Relaxed structures from a DFT study of Cr at the coincidence interface of Mo(110) with bcc Ta(110)

They can include metastable forms and reference structures, such as a clean host or a free molecule. Learned potentials proposed many of the starting structures, and made any amorphous part.

A slab (CrMo54Ta32, net moment 3.5 μB), relaxed in r2SCAN with the first 17 atoms held:
87
Lattice="8.1857 0 0 -2.7286 7.7175 0 0 0 35.09" pbc="T T F"
Ta 0.708 0.125 13.314
Ta 3.364 1.287 13.292
Ta 6.138 2.074 13.314
Ta 0.764 3.126 13.301
Ta 3.575 4.18 13.314
Ta 6.35 4.964 13.292
Ta 0.819 6.128 13.314
Ta 3.491 6.987 13.344
Mo 4.412 0.63 15.666
Mo 1.676 0.697 15.743
Mo 7.089 0.718 15.71
Mo 3.439 3.192 15.743
Mo 6.141 3.328 15.743
Mo -0.281 5.822 15.743
Mo 2.494 5.797 15.71
Mo 5.173 5.881 15.666
Mo 0.693 3.268 15.888
Ta 4.871 0.215 6.508
Ta 7.597 1.195 6.508
Ta 2.141 2.146 6.512
Ta 4.863 3.117 6.508
Ta -0.601 4.087 6.508
Ta 2.131 5.037 6.511
Ta 4.854 6.017 6.506
Ta -0.596 6.976 6.507
Ta 0.762 0.216 8.708
Ta 3.491 1.193 8.712
Ta 6.222 2.143 8.707
Ta 0.77 3.117 8.717
Ta 3.502 4.09 8.711
Ta 6.234 5.041 8.708
Ta 0.777 6.018 8.709
Ta 3.499 6.975 8.706
Ta 4.85 0.234 11.011
Ta 7.582 1.181 11.013
Ta 2.122 2.161 11.03
Ta 4.867 3.118 11.015
Ta -0.584 4.075 11.019
Ta 2.135 5.059 11.022
Ta 4.873 6.005 11.006
Ta -0.597 6.973 11.014
Mo 2.556 1.946 17.949
Mo 3.429 7.119 17.942
Mo -0.21 1.974 17.964
Mo 5.261 1.972 17.961
Mo 1.609 4.546 17.961
Mo -1.163 4.576 17.955
Mo 4.325 4.553 17.969
Mo -2.039 7.131 17.964
Mo 0.707 7.107 17.965
Mo 1.606 0.684 20.173
Mo 4.339 0.686 20.177
Mo 7.065 0.689 20.184
Mo 0.7 3.259 20.172
Mo 3.429 3.264 20.173
Mo 6.155 3.259 20.177
Mo -0.21 5.834 20.175
Mo 2.517 5.834 20.184
Mo 5.24 5.836 20.181
Mo -0.215 1.972 22.411
Mo 2.517 1.973 22.416
Mo 5.245 1.974 22.409
Mo -1.121 4.546 22.41
Mo 1.607 4.549 22.41
Mo 4.337 4.546 22.409
Mo -2.03 7.117 22.409
Mo 0.698 7.119 22.408
Mo 3.425 7.119 22.41
Mo 1.615 0.698 24.632
Mo 7.066 0.695 24.648
Mo 3.419 3.248 24.633
Mo 6.153 3.254 24.646
Mo -0.208 5.835 24.647
Mo 2.51 5.827 24.647
Mo 5.244 5.833 24.646
Mo 4.345 0.68 24.651
Mo 0.688 3.266 24.651
Mo -0.225 1.984 26.782
Mo 2.519 1.971 26.751
Mo 5.257 1.962 26.787
Mo 4.319 4.519 26.782
Mo -1.142 4.561 26.826
Mo 1.594 4.554 26.783
Mo -2.016 7.144 26.784
Mo 0.709 7.109 26.787
Mo 3.442 7.104 26.827
Cr 5.241 5.832 28.844

A slab (CrMo55Ta32, net moment 3.9 μB), relaxed in r2SCAN with the first 17 atoms held:
88
Lattice="8.1857 0 0 -2.7286 7.7175 0 0 0 35.09" pbc="T T F"
Ta 0.708 0.125 13.314
Ta 3.364 1.287 13.292
Ta 6.138 2.074 13.314
Ta 0.764 3.126 13.301
Ta 3.575 4.18 13.314
Ta 6.35 4.964 13.292
Ta 0.819 6.128 13.314
Ta 3.491 6.987 13.344
Mo 4.412 0.63 15.666
Mo 1.676 0.697 15.743
Mo 7.089 0.718 15.71
Mo 3.439 3.192 15.743
Mo 6.141 3.328 15.743
Mo -0.281 5.822 15.743
Mo 2.494 5.797 15.71
Mo 5.173 5.881 15.666
Mo 0.693 3.268 15.888
Ta 4.871 0.215 6.508
Ta 7.596 1.195 6.509
Ta 2.141 2.146 6.512
Ta 4.862 3.117 6.508
Ta -0.602 4.088 6.508
Ta 2.13 5.037 6.511
Ta 4.853 6.017 6.506
Ta -0.597 6.977 6.507
Ta 0.762 0.216 8.709
Ta 3.49 1.193 8.712
Ta 6.222 2.143 8.707
Ta 0.769 3.117 8.717
Ta 3.502 4.091 8.711
Ta 6.233 5.042 8.707
Ta 0.777 6.018 8.71
Ta 3.498 6.976 8.706
Ta 4.85 0.234 11.01
Ta 7.581 1.182 11.013
Ta 2.122 2.161 11.031
Ta 4.866 3.118 11.015
Ta -0.584 4.075 11.019
Ta 2.135 5.059 11.021
Ta 4.873 6.005 11.006
Ta -0.598 6.973 11.014
Mo 2.558 1.948 17.947
Mo 3.43 7.12 17.945
Mo -0.209 1.977 17.962
Mo 5.263 1.973 17.959
Mo 1.609 4.548 17.96
Mo -1.163 4.578 17.958
Mo 4.325 4.554 17.971
Mo -2.038 7.133 17.966
Mo 0.71 7.108 17.963
Mo 1.605 0.685 20.17
Mo 4.339 0.689 20.182
Mo 7.066 0.691 20.182
Mo 0.707 3.26 20.176
Mo 3.433 3.268 20.171
Mo 6.157 3.26 20.176
Mo -0.208 5.837 20.174
Mo 2.519 5.836 20.184
Mo 5.242 5.838 20.183
Mo -0.215 1.978 22.41
Mo 2.522 1.976 22.43
Mo 5.248 1.974 22.407
Mo 4.336 4.544 22.404
Mo -1.121 4.551 22.409
Mo 1.605 4.554 22.406
Mo -2.026 7.124 22.401
Mo 0.704 7.12 22.404
Mo 3.429 7.121 22.411
Mo 1.63 0.704 24.624
Mo 7.078 0.705 24.639
Mo 3.418 3.244 24.631
Mo 0.676 3.266 24.642
Mo 6.14 3.257 24.646
Mo -0.21 5.849 24.643
Mo 2.516 5.827 24.642
Mo 5.249 5.829 24.629
Mo 4.355 0.683 24.652
Mo 2.527 1.965 26.743
Mo -0.23 1.997 26.779
Mo 5.27 1.959 26.805
Mo 1.558 4.522 26.787
Mo -2.028 7.124 26.808
Mo 0.74 7.089 26.841
Mo -1.14 4.549 26.901
Mo 4.344 4.555 26.863
Mo 3.437 7.149 26.866
Mo 5.387 5.812 28.644
Cr 2.529 5.718 28.888

A slab (CrMo55Ta32, net moment 4.3 μB), relaxed in r2SCAN with the first 17 atoms held:
88
Lattice="8.1857 0 0 -2.7286 7.7175 0 0 0 35.09" pbc="T T F"
Ta 0.708 0.125 13.314
Ta 3.364 1.287 13.292
Ta 6.138 2.074 13.314
Ta 0.764 3.126 13.301
Ta 3.575 4.18 13.314
Ta 6.35 4.964 13.292
Ta 0.819 6.128 13.314
Ta 3.491 6.987 13.344
Mo 4.412 0.63 15.666
Mo 1.676 0.697 15.743
Mo 7.089 0.718 15.71
Mo 3.439 3.192 15.743
Mo 6.141 3.328 15.743
Mo -0.281 5.822 15.743
Mo 2.494 5.797 15.71
Mo 5.173 5.881 15.666
Mo 0.693 3.268 15.888
Ta 4.87 0.215 6.508
Ta 7.596 1.195 6.509
Ta 2.14 2.145 6.512
Ta 4.862 3.117 6.508
Ta -0.603 4.087 6.508
Ta 2.13 5.036 6.511
Ta 4.852 6.017 6.506
Ta -0.597 6.976 6.507
Ta 0.762 0.216 8.708
Ta 3.49 1.192 8.712
Ta 6.221 2.143 8.707
Ta 0.769 3.117 8.717
Ta 3.501 4.09 8.711
Ta 6.233 5.041 8.708
Ta 0.776 6.018 8.71
Ta 3.498 6.975 8.706
Ta 4.849 0.233 11.01
Ta 7.581 1.181 11.013
Ta 2.122 2.16 11.031
Ta 4.866 3.118 11.015
Ta -0.585 4.075 11.019
Ta 2.135 5.059 11.021
Ta 4.873 6.005 11.006
Ta -0.598 6.973 11.014
Mo 2.559 1.948 17.947
Mo 3.431 7.12 17.944
Mo -0.209 1.978 17.963
Mo 5.264 1.973 17.959
Mo 1.609 4.548 17.959
Mo -1.162 4.579 17.956
Mo 4.326 4.555 17.971
Mo -2.037 7.134 17.966
Mo 0.71 7.108 17.964
Mo 1.607 0.686 20.172
Mo 4.339 0.691 20.181
Mo 7.069 0.692 20.184
Mo 0.706 3.26 20.177
Mo 3.433 3.269 20.169
Mo 6.156 3.263 20.177
Mo -0.207 5.838 20.174
Mo 2.521 5.836 20.185
Mo 5.244 5.84 20.181
Mo -0.214 1.981 22.41
Mo 2.521 1.975 22.429
Mo 5.252 1.974 22.403
Mo 4.338 4.546 22.405
Mo -1.116 4.55 22.412
Mo 1.605 4.555 22.405
Mo -2.024 7.125 22.401
Mo 0.707 7.122 22.408
Mo 3.428 7.124 22.411
Mo 1.625 0.711 24.618
Mo 7.071 0.704 24.645
Mo 3.424 3.253 24.615
Mo 6.155 3.253 24.649
Mo -0.201 5.844 24.645
Mo 2.51 5.826 24.649
Mo 5.245 5.834 24.609
Mo 4.361 0.681 24.659
Mo 0.685 3.279 24.66
Mo -0.217 2.01 26.817
Mo 2.542 2.006 26.752
Mo 5.282 1.957 26.812
Mo 4.338 4.546 26.802
Mo 1.581 4.575 26.807
Mo -2.039 7.11 26.788
Mo 0.732 7.128 26.822
Mo -1.13 4.554 26.883
Mo 3.433 7.111 26.888
Mo 5.243 5.843 28.596
Cr 1.594 0.661 28.886
